Computed values

| crystal | space group | system | experiment | method | result |
|---|---|---|---|---|---|
| orthorhombic Fe5 Pd1 Pt6 | Cmmm | - | - | EAM (force field) | bulk elastic modulus 230 GPa |
| cubic Si1 Sn1 | Pm-3m | - | - | PET-OMat-S (machine-learned potential) | volume per atom 22 Å3/atom |
| tetragonal N4 Na2 Ti1 W1 | I-4 | - | - | DFT (PBEsol) | heat of formation -0.8 eV/atom |
| monoclinic Nb3 Se5 Te1 | Cm | - | - | DFT (r2SCAN) | N(E) within ~0.2 eV of E<sub>F</sub> 0.390 states/eV per atom |
| orthorhombic Te5 Zr1 | Cmcm | - | - | r2SCAN+rVV10 | heat of formation -0.6 eV/atom |
| monoclinic As1 P1 Po3 | P2/c | +2.25% (100) biaxial strain, out-of-plane dimension fixed | - | SCAN+rVV10 | total energy per atom referenced to zero strain 9.108 meV per atom; average in-plane stress (tensile positive) 2.394 GPa |
| tetragonal Ga1 Sc5 Te4 | I4/m | 0.5 GPa | - | r2SCAN-L | N(E) within ~0.2 eV of E<sub>F</sub> 0.532 states/eV per atom |
| Mo4CuPt2Ni | Amm2 | - | - | MACE-MPA-0 (machine-learned potential) | shear modulus (VRH average) 75.16 GPa; Hill Young's modulus E<sub>H</sub> 204.1 GPa; Poisson's ratio (Hill) 0.358; longitudinal wave speed c<sub>L</sub> in a polycrystal 5.133 km/s; v<sub>t</sub> (polycrystal) 2.414 km/s; Debye temperature derived from elastic moduli 332.3 K |
| monoclinic CH<sub>2</sub>Br<sub>2</sub> | C2/c | - | - | HSE06+D3 | calculated minimum direct energy gap 5.700 eV |
| trigonal Ag2 Ga1 Mg6 | P-3m1 | - | - | revTPSS | N(E) within ~0.2 eV of E<sub>F</sub> 0.294 states/eV per atom |
| rhombohedral C7 Nb2 Ta3 V2 | R3m | +1.6% [0001] uniaxial strain | - | DFT (r2SCAN) | mean transverse normal strain -0.406 % |
| cubic H6 Na1 Ru1 Sc1 | F-43m | - | - | PBEsol+U+SOC | effective mass of electrons 0.76 mₑ |
| tetragonal Ba2 O6 Pb1 Zr1 | P4/mmm | - | - | SCAN | shear modulus (VRH average) 86.46 GPa; Hill Young's modulus E<sub>H</sub> 216.6 GPa; C<sub>11</sub> 283.1 GPa; C<sub>12</sub> 78.29 GPa; C<sub>13</sub> 79.19 GPa |
| monoclinic Br4 C6 O6 Ru2 | C2/m | 8 GPa | - | G0W0+BSE | ground-state direct-exciton binding energy 1.012 eV; first bright exciton energy E<sub>X</sub> 4.049 eV; refractive index at 589 nm including excitonic effects 2.081 |
| tetragonal O3 Sn1 Zn1 | I4/mcm | - | - | GAM | heat of formation -1.1 eV/atom |
| orthorhombic Al1 As1 Ga2 N2 | Imm2 | - | - | DFT (r2SCAN) | heat of formation -0.5 eV/atom |
| hexagonal K1 P1 Zn1 | P-6m2 | lattice parameters set to RbZnP values | - | DFT (r2SCAN) | calculated minimum direct energy gap 0.919 eV |
| orthorhombic Mg1 Nb2 O5 | Cmcm | - | - | DFT-LDA | N(E) within ~0.4 eV of E<sub>F</sub> 0.326 states/eV per atom |
| tetragonal Mg2 S4 Sn1 | I-42m | biaxial ε<sub>∥</sub> = +2.4%, (100) plane | - | HSE06+BSE | ground-state direct-exciton binding energy 0.666 eV; first bright exciton energy E<sub>X</sub> 2.994 eV; refractive index at 589 nm including excitonic effects 2.331 |
| rhombohedral Li7 O6 Ta1 | R3 | applied [0001]–[11-20] shear of +2.25% | - | SCAN | threshold energy for strong absorption (10 per micrometer) 5.281 eV; power reflection coefficient at 589 nm 9.543 %; n(589 nm) 1.894; optical extinction coefficient at a wavelength of 589 nm 0.000; n(193 nm) 1.875; optical extinction coefficient at a wavelength of 193 nm 1.176 |
| cubic Ni3 S4 Sn1 | P-43m | - | - | HSEsol | calculated bandgap energy 0.0 eV |
| BiNS2F6 | Cmmm | +0.75% shear strain between [100] and [010] | - | PBEsol+D3 | calculated bandgap energy 2.2 eV |
| YRu3AlSn | P6/mmm | - | - | DFT (r2SCAN) | calculated bandgap energy 0.0 eV |
| r-BN | - | 4.5 GPa | BN (hexagonal, P63/mmc) at ambient pressure: exciton binding energy = 130 meV; BN (zincblende, F-43m) at ambient pressure: refractive index = 2.117 (nominally at 540-590 nm) | HSE06+BSE | ground-state direct-exciton binding energy 0.735 eV; first bright exciton energy E<sub>X</sub> 5.329 eV; refractive index at 589 nm including excitonic effects 2.255 |